HSE06 (partly with r2SCAN force constants) + T-matrix and Boltzmann transport predicts that P_Al in α-Al2O3 (RTA at 300 K, 1×10²⁰ cm⁻³ defects in the -2 charge state, P displaced from the lattice site on relaxation, without phonon–carrier scattering) (remark: the same calculation in r2SCAN missed its lab check on dopants that give free carriers; the defect's scattering is probably a little low) has a frequency below which phonons contribute 50% of κL of 3.9 THz and a MFP below which phonons contribute 50% of the lattice thermal conductivity of 48 nm.
PBEsol (partly with r2SCAN force constants) + T-matrix and Boltzmann transport gives F_P in zinc-blende AlP (neutral, off-site F, vacancy–interstitial-like, defect concentration 1×10²⁰ cm⁻³, 300 K, RTA) (remark: the same calculation in r2SCAN missed its lab check) a frequency below which phonons contribute 50% of κL of 1.7 THz and a MFP below which phonons contribute 50% of the lattice thermal conductivity of 300 nm.
HSE06 (partly with r2SCAN force constants) + T-matrix and Boltzmann transport predicts that Fe_Zn in rhombohedral GaInO4Zn (R3m) (ordered structure, charge state +1, 5 unpaired electrons, phonon-carrier scattering neglected, defect concentration 1×10²⁰ cm⁻³, T = 300 K, RTA) (remark: the same calculation in r2SCAN missed its lab check on dopants that give free carriers; the defect's scattering is probably a little low; leaves out scattering by the defect's spin or reorientation; the real, disordered material conducts heat much less well) has a frequency below which phonons contribute 50% of κL of 1.8 THz and a MFP below which phonons contribute 50% of the lattice thermal conductivity of 180 nm.
r2SCAN + T-matrix and Boltzmann transport gives Li_i in 3C-CSi (BTE-RTA, T = 300 K, q = +1, n_def = 1e20 cm⁻³, carrier-phonon scattering not included) (remark: this method missed its lab check on dopants that give free carriers; the defect's scattering is probably a little low; may not be converged in the phonon mesh) a frequency below which phonons contribute 50% of κL of 4.5 THz and a MFP below which phonons contribute 50% of the lattice thermal conductivity of 770 nm.
r2SCAN + T-matrix and Boltzmann transport gives S on As's site in zinc-blende GaAs (F-43m) (charge +1, no free-carrier scattering, 1e20 defects/cm³, 300 K, relaxation-time approximation) (remark: this method missed its lab check on dopants that give free carriers; the defect's scattering is probably a little low) a frequency below which phonons contribute 50% of κL of 1.7 THz and a MFP below which phonons contribute 50% of the lattice thermal conductivity of 200 nm.
r2SCAN + T-matrix and Boltzmann transport predicts that O_Sb in B3 AlSb (RTA at 300 K, 1×10²⁰ cm⁻³ defects in the -1 charge state, O displaced from the lattice site on relaxation, without phonon–carrier scattering) (remark: this method missed its lab check on dopants that give free carriers; the defect's scattering is probably a little low) has a frequency below which phonons contribute 50% of κL of 1.5 THz and a MFP below which phonons contribute 50% of the lattice thermal conductivity of 32 nm.
PBEsol (partly with r2SCAN force constants) + T-matrix and Boltzmann transport predicts that Ca on Al's site in wurtzite AlN (P63mc) (charge -1, no free-carrier scattering, 1e20 defects/cm³, 300 K, relaxation-time approximation) (remark: the same calculation in r2SCAN missed its lab check on dopants that give free carriers; the defect's scattering is probably a little low) has a frequency below which phonons contribute 50% of κL of 3.4 THz and a MFP below which phonons contribute 50% of the lattice thermal conductivity of 210 nm.
HSE06 (partly with r2SCAN force constants) + T-matrix and Boltzmann transport gives Cu_Ga in monoclinic Ga2O3 (octahedral Ga site, neutral, 2 unpaired electrons, 1e20 defects/cm³, 300 K, relaxation-time approximation) (remark: the same calculation in r2SCAN missed its lab check; leaves out scattering by the defect's spin or reorientation) a frequency below which phonons contribute 50% of κL of 2.2 THz and a MFP below which phonons contribute 50% of the lattice thermal conductivity of 76 nm.
PBEsol (partly with r2SCAN force constants) + T-matrix and Boltzmann transport predicts that H_Sb in zinc-blende GaSb (q = -2, H relaxed off-site to a vacancy–interstitial-like geometry, no electron–phonon scattering, defect density 1e20 cm⁻³, T = 300 K, relaxation time approximation) (remark: the same calculation in r2SCAN missed its lab check on dopants that give free carriers; the defect's scattering is probably a little low; from a small supercell, whose images affect the defect strongly; the host's gap nearly or wholly closes in this functional; rough, as an atom is too loosely held to be harmonic) has a frequency below which phonons contribute 50% of κL of 1.0 THz and a MFP below which phonons contribute 50% of the lattice thermal conductivity of 26 nm.
HSE06 (partly with r2SCAN force constants) + T-matrix and Boltzmann transport gives Ti on B's site in zinc-blende BP (F-43m) (charge +1, Ti relaxed off the site, no free-carrier scattering, 1e20 defects/cm³, 300 K, relaxation-time approximation) (remark: the same calculation in r2SCAN missed its lab check on dopants that give free carriers; from a small supercell, whose images affect the defect strongly) a frequency below which phonons contribute 50% of κL of 2.7 THz and a MFP below which phonons contribute 50% of the lattice thermal conductivity of 970 nm.
HSE06 (partly with r2SCAN force constants) + T-matrix and Boltzmann transport gives S on Si's site in diamond cubic Si (Fd-3m) (charge +1, 1 unpaired electron, no free-carrier scattering, 1e20 defects/cm³, 300 K, relaxation-time approximation) (remark: the same calculation in r2SCAN missed its lab check on dopants that give free carriers; leaves out scattering by the defect's spin or reorientation; from a small supercell, whose images affect the defect strongly) a frequency below which phonons contribute 50% of κL of 1.5 THz and a MFP below which phonons contribute 50% of the lattice thermal conductivity of 810 nm.
PBEsol (partly with r2SCAN force constants) + T-matrix and Boltzmann transport predicts that Se on As's site in zinc-blende AlAs (F-43m) (charge +1, no free-carrier scattering, 1e20 defects/cm³, 300 K, relaxation-time approximation) (remark: the same calculation in r2SCAN missed its lab check on dopants that give free carriers; the defect's scattering is probably a little low; the change in the bonds probably reaches beyond the atoms calculated) has a frequency below which phonons contribute 50% of κL of 2.0 THz and a MFP below which phonons contribute 50% of the lattice thermal conductivity of 300 nm.